{"compound": "GeSi7", "space_group": "Pm", "method": "DFT (PBE)", "computed energy gap [eV]": 0.47}
{"compound": "tetragonal Zr₂Si", "space_group": "I4/mcm, no. 140", "system": "(101) surface, slab thickness = 4.1 Å", "method": "DFT (PBEsol)", "DOS within ~0.2 eV of E_F [states/eV per atom]": 1.059}
{"compound": "hexagonal TaNbS₂Te₂", "space_group": "P-6m2, no. 187", "method": "PBE+D3(BJ)", "DOS within ~0.4 eV of E_F [states/eV per atom]": 0.747}
{"compound": "rhombohedral MoSTe", "space_group": "R3m, no. 160", "method": "HSE06@PBE", "computed energy gap [eV]": 0.72}
{"compound": "Hf3CN2", "space_group": "C2/m", "system": "(100) surface, 9.7 Å film", "method": "DFT (PBE)", "average nearest-neighbor distance [Å]": 2.211, "slab thickness d between the centres of the outermost atoms [Å]": 7.974, "shortest nearest-neighbor distance [Å]": 2.172}
{"compound": "NbWMoSi6", "space_group": "Fmm2", "system": "(100) surface, 9.1 Å film", "method": "PET-OMat-S (machine-learned potential)", "specific surface energy [J m-2]": 1.94}
{"compound": "RuCuAl4", "space_group": "R-3m", "system": "neutral Cu vacancy, 24-atom cell", "method": "DFT (PBEsol)", "mean outward displacement of first-shell atoms from the defect site [Å]": -0.005, "max. displacement of host atoms [Å]": 0.015}
{"compound": "tetragonal ordered RbCl₀.₅I₀.₅", "space_group": "P4/mmm, no. 123", "system": "(110) surface, slab thickness = 5.8 Å", "method": "r2SCAN meta-GGA", "conduction band minimum below the vacuum level [eV]": 1.13}